DFT results

compound & space group & system & theory & remark & result \\
\hline
Zn3GeSSe2Te & - & sheet & hybrid DFT (HSE06) & - & ionization energy 5.51 eV \\
intermetallic Mo6AlPt & Pm-3 & - & revPBE & - & volume 15.7 Å³ per atom \\
Ga3 In1 S2 Se2 & P3m1 & biaxial ε∥ = -1.5%, (0001) plane & PBE0 & - & calculated smallest direct gap 2.859 eV \\
Zr3N (zirconium nitride) & R-3c & biaxial ε∥ = -2.25%, (0001) plane & PBE+rVV10L & doubtful: it includes the strain energy of another functional's geometry & energy relative to the unstrained cell 24.30 meV/atom \\
InGaPSb & P3m1 & +2.4% biaxial strain in the (0001) plane & PET-OMat-S (machine-learned potential) & without LO-TO splitting & highest zone-center phonon 304 cm⁻¹ \\
CdHg3S4 (cadmium mercury sulfide) & P3m1 & - & SevenNet-0 (machine-learned potential) & - & formation energy -0.26 eV per atom \\
intermetallic TaCoAl2 & Fmmm & - & PET-OMat-S (machine-learned potential) & - & shear modulus (Hill average) 33.20 GPa; Young's modulus (Hill average) 92.26 GPa; Poisson's ratio (Hill average) 0.390; longitudinal speed of sound in a polycrystal 4.723 km/s; transverse speed of sound in a polycrystal 2.008 km/s; elastic Debye temperature 275.2 K \\
S3 Sb1 Tl3 & R3m & uniaxial strain ε = +0.75% along [11-20] & SevenNet-0 (machine-learned potential) & - & volume 30.2 Å³ per atom \\